First-principles data

bare (0001)-oriented Ru, band of the symmetric Ru-Mo stretch of Mo bonded to three Cl and four Ru (mixed with the motion of the slab's own bonds; Mo-Cl stretch of Cl bonded to Mo and Ru; one mode per cell) at the reacting site after the step MoCl4* → MoCl3* + Cl* (earlier: MoCl5 dissociates at its bond to Cl), slab model with a cell area of 1.0 nm² | r2SCAN+rVV10 (remark: the product may have lower forms) | average interatomic distance in the bonds that stretch: 2.225 Å | bond-projected interatomic force constant in Cartesian coordinates: 12.9 eV/Å² | relative weight of the specified vibration in the band: 57 %
TiBr adsorbed on Al-terminated Al3Ti(110) precovered with 5.7 Al(CH3) per nm², 1.4 nm² cell | r2SCAN+rVV10//rev-vdW-DF2 (remark: the same calculation in rev-vdW-DF2 missed its lab check on clean surfaces; the layer rearranges into a lower form than its reference; the search may have missed a lower arrangement of the layer) | formation energy with Ti(s), HBr(g) and H$_{2}$(g) as reference states: -2.42 eV
diamond(111), with one H on each top C atom, after adsorbing 1.1 O per nm², in-plane supercell area: 0.88 nm2 | r2SCAN+rVV10 | mean atomic charge (Bader) of added O coordinated by 1 C and 1 H atoms: -1.12 e | mean O–C interatomic distance for added O bonded to 1 C and 1 H: 1.436 Å | mean oxygen–hydrogen bond length for newly added oxygen bonded to 1 carbon and 1 hydrogen: 0.962 Å
amorphous In-Ga-Zn-O (In:Ga:Zn = 1:3:6), Zn atom (bonded to 3 O; to 4 O without the defect; 2.32 Å from the defect) at interstitial H (charge -1; as a hydroxyl; nearest metals Zn at 2.3 Å, Zn at 2.3 Å, Zn at 2.6 Å, Zn at 2.7 Å and In at 2.8 Å) | r2SCAN (remark: such values missed their lab check; a learned potential made the glass; metals trap two of the electrons, and in HSE06 such forms are almost never as stable as charge +1) | zinc-67 quadrupolar coupling C_Q: -14.8 MHz | quadrupolar asymmetry parameter η$_{Q}$: 0.47
wurtzite AlN [P63mc], interstitial N next to interstitial N, charge +2, Cs symmetry, local vibrational mode: the highest of 4, shared by the defect's N and N | r2SCAN | harmonic vibrational frequency: 1431 cm-1 | harmonic wavenumber ν̃ with both of the defect's nitrogen-14 atoms replaced by nitrogen-15: 1385 cm-1 | harmonic LVM frequency (¹⁵N instead of ¹⁴N on one atom 1.34 Å away from the defect nitrogen): 1430 cm-1
N on O's site near the interface of amorphous SiO2 on amorphous InGaZnO4, 0.3 Å into the amorphous SiO2 from interface 1, at a site bonded to 1 In + 1 Si + 1 Zn | HISS (remark: one site in one model; includes a wider rearrangement of the stack; not converged with the cell's size; an unsure charge correction; its depth differs with its charge; the same calculation in HSE06 missed its lab check) | +5/+1 trap level above the valence band edge of amorphous InGaZnO$_{4}$: 2.21 eV
Al$_{3}$Sc [Pm$\bar{3}$m], random substitution of scandium by hafnium, 2.9 defects per 100 lattice sites, i.e. 12% of the Sc sublattice, static lattice, directionally averaged | LDA + Kubo-Greenwood on PBEsol geometries (remark: over 15% unsure, as the sampled cells differ; the extrapolation to zero broadening is over 20% unsure) | residual electrical resistivity: 3.7 μΩ·cm | residual resistivity per unit defect concentration: 1.3 μΩ cm per % of sites
first transition state in the aqueous cleavage of the Si-Cl bond of Si(SiH3)3-Cl (a cluster model of silicon after a halogen's etch) by HF2⁻, 3 further explicit waters, etchant at 1 mol/L, associative path; at this point: Si-F forms | B3LYP-D4/C-PCM | Si–Cl(leaving group) distance: 2.268 Å | modulus of the imaginary frequency ω$_{i}$: 57 cm-1 | incipient Si–F bond length: 2.215 Å | angle between the incoming and leaving groups at the reaction center: 180 deg
La$_{2}$O$_{3}$(0001) (hexagonal, hydroxylated, 10.0 OH/nm²), surface O atom (bonded to 5 La; 3.3 Å below the adsorbate-free surface's top heavy atom) beside reacted Cl2 (split into 2 × Cl (on La)), surface coverage 0.83 nm⁻² | PBEsol ΔSCF on r2SCAN+rVV10 geometries (remark: its lab check passed, but had no case like this; one of several forms of this termination; the surface is metastable, as it has a lower form; the substrate's O line converged slowly; other products may be lower; a little less sure, as it converged slowly) | O 1s core-level shift with respect to the substrate line: -0.31 eV
θ-CuAl$_{2}$ with Ge substituted on Cu sites at the (112)[1$\bar{1}$0] symmetric tilt grain boundary, 1 solute atom per 0.83 nm² | r2SCAN (remark: not checked against measurements; a lower, rearranged form isn't counted; the fracture surfaces are metastable) | Δ(2γ_int) per solute atom in the Rice-Wang model, solute at its most stable site on either fracture surface (negative = embrittling): -1.23 eV | ΔW$_{sep}$ per unit area with the solute on its preferred fracture surface, at the most stable site: -0.24 J/m2 | surface segregation energy from a substitutional site in bulk CuAl$_{2}$, solute at its most stable site on either fracture surface (negative if bound): -1.27 eV
HfZrO4 [Pc], Al on Zr's site next to F on O's site, an ordered alloy, in its lowest form at each charge | HSE06 (remark: not checked against measurements) | relaxation volume in charge state -1 with the Fermi level at the valence band maximum: 0.2 Å^3 | relaxation volume in charge state -1 with the Fermi level at the conduction band minimum: -1.5 Å^3
added Ta atom in a-Ru$_{70}$Ta$_{30}$, seeded in the largest open-volume sites and relaxed, site-averaged | r2SCAN (remark: a learned potential made the glass) | net Bader charge on Ta at the saddle point of the lowest-barrier jump: 1.09 e | Bader volume of Ta at the saddle point of the lowest-barrier hop: 14.1 Å^3 | magnetic moment of Ta at the saddle point of the jump with the lowest migration barrier: 0 μ_B | NN distance of Ta (saddle point, lowest-barrier hop): 2.49 Å
OH-terminated amorphous InGaZnO$_{4}$ (6.9 OH nm⁻²), band of the Ga-O stretch of O bonded to Ga and Si (one mode per cell) at the reacting site after the step O-Si(SiCl3)Cl2* + H2O → O-Si(SiCl3)Cl(OH)* + HCl (earlier: Si2Cl6 binds at O-H and loses Cl as HCl; SiCl3 = trichlorosilyl), slab model with a cell area of 1.2 nm² | rev-vdW-DF2 (remark: one small patch, and a learned potential made the glass; the product may have lower forms) | average interatomic distance in the bonds that stretch: 1.813 Å
Cl/Si$_{0.5}$Ge$_{0.5}$(100)-(2×1) with two Cl per dimer, one on each atom, surface Si atom (bonded to Si and 3 Ge, and to N of the adsorbate; 2.8 Å below the adsorbate-free surface's top heavy atom) beside intact adsorbed NH3, surface coverage 0.82 nm⁻² | r2SCAN ΔSCF on r2SCAN+rVV10 geometries (remark: one random arrangement of the alloy) | Si 2p3/2 core-level binding energy (CLBE, from the surface's pre-adsorption vacuum level, aligned to one measured peak): 105.88 eV | Si 2p3/2 core-level shift with respect to the substrate line: 0.57 eV | initial-state contribution to the Si 2p3/2 core-level shift relative to the substrate peak: 0.51 eV | final-state relaxation term in BE(Si 2p3/2) − BE(substrate Si 2p3/2): 0.06 eV
bare monoclinic HfO2(-111), band of the symmetric C-H stretch of CH3 bonded to Si (the lower in wavenumber of 2 such; one mode per cell) at the reacting site after the step SiMe2(NMe2)2 → SiMe2(NMe2)* + NMe2*, 1.3 nm² cell | PBEsol (remark: the product may have lower forms) | average interatomic distance in the bonds that stretch: 1.111 Å
3C-SiC (F-43m) with O on 3.12% of the Si sites (1.5×10²¹ cm⁻³), periodic array of neutral dopants, at the undoped r2SCAN lattice, site symmetry mm2, no spin-orbit coupling | TASK on r2SCAN geometries (remark: not checked against measurements) | dopant scattering strength for electrons 0.00 eV from the band edge at scattering vector 1.44 Å⁻¹, as rms matrix element times cell volume: 30 eV Å³
amorphous In-Ga-O with In:Ga = 1:5, O atom (bonded to 2 In and 1 Ga; 3.99 Å from the defect) at interstitial H (charge -1; as H on metal; nearest metals Ga at 1.5 Å, In at 2.3 Å, Ga at 2.3 Å, Ga at 3.5 Å and Ga at 3.5 Å) | r2SCAN (remark: not checked against measurements; a learned potential made the glass; usually not the lowest form at this charge; includes a lasting rearrangement of the glass; without the cell's charged background, about 0.2 eV higher per unit of positive charge; with the core hole its sign may differ) | initial-state O 1s core-level binding energy shift relative to the O average in the defect-free film: -0.33 eV | initial-state O 1s core-level binding energy shift relative to the same atom in the defect-free structure: -0.04 eV
TaCp2N adsorbed on N-terminated ε-TaN(10-11) | optB88-vdW//rev-vdW-DF2 (remark: the same calculation in rev-vdW-DF2 missed its lab check; an adsorbate's ring lies on the surface, and has nearly left its metal) | formation energy referenced to solid Ta and gas-phase CH$_{4}$, NH$_{3}$ and H$_{2}$: 6.74 eV
bixbyite In2O3 [Ia-3], Mg on In's site next to Zn on In's site, charge 0, on the In site with 6 O at 2.13 to 2.23 Å | r2SCAN (remark: such values missed their lab check, which had only other elements) | In 3d binding energy shift relative to defect-free bulk in the initial-state approximation (single atom 2.7 Å from the defect centre): -0.24 eV | In 3d binding energy shift relative to defect-free bulk in the initial-state approximation (single atom 3.0 Å from the defect centre): -0.15 eV | In 3d binding energy shift relative to defect-free bulk in the initial-state approximation (single atom 4.3 Å from the defect centre): -0.22 eV | In 3d binding energy shift relative to defect-free bulk in the initial-state approximation (single atom 4.4 Å from the defect centre): -0.08 eV
gas-phase dissociation V(SMe)4⁻ → V(SMe)3 + SMe⁻ | ωB97M-V//ωB97X-D3(BJ) (remark: not checked against measurements; far from the other functionals) | fragmentation energy at 0 K: 3.13 eV
silicon (001) (clean, 2x1 reconstruction), gain peak (mostly the O-H stretch of OH bonded to Si) in the infrared difference spectrum (after less before, reacting groups only, field normal to the surface, 20 cm-1 line width) of the step H2O(g) → OH* + H* (at the two atoms of one dimer (bare Si and bare Ge)), slab model with a cell area of 2.4 nm² | r2SCAN+rVV10 (remark: the product may have lower forms) | harmonic frequency: 3795 cm-1
Al(acac)I2 adsorbed on Al/Cu-terminated η2-CuAl(001) (axes b < c < a), acac: acetylacetonate | r2SCAN+rVV10//rev-vdW-DF2 (remark: the same calculation in rev-vdW-DF2 missed its lab check; some starts fell apart, so it may be short-lived) | E$_{ads}$ (negative if bound): -2.51 eV | formation energy relative to Al(s), CH$_{4}$(g), H$_{2}$O(g), HI(g) and H$_{2}$(g): -0.65 eV
reactant complex of the gas-phase oxidative addition Rh(acac) + HBr → RhH(acac)Br, triplet; acac: acetylacetonate | ωB97X-D3(BJ) (remark: a ground state's spin is unsure) | S$_{rel}$ (298 K, 1 bar, separated reactants as zero): -131.3 J/(mol K)
adsorbate-free Co (0001) facet, C atom (in C6H18N3Ti; bonded to 3 H and N; one of 6 alike) of the adsorbed product of the step Ti(NMe2)4 → Ti(NMe2)3* + NMe2*, surface coverage 1.19 nm⁻² | r2SCAN ΔSCF on r2SCAN+rVV10 geometries (remark: not checked against measurements; the product may have lower forms; the hole is probably overscreened in this small cell; a charge-transfer final state, so the main line may lie higher) | core-level C 1s binding-energy shift (relative to C bonded to 3 H and N in gaseous Ti(NMe2)4, a mean over 8 such atoms, after adding the adsorbate-free surface's work function): 0.25 eV | final-state (screening) part of the C 1s shift (relative to C bonded to 3 H and N in gaseous Ti(NMe2)4, a mean over 8 such atoms, after adding the adsorbate-free surface's work function): -1.43 eV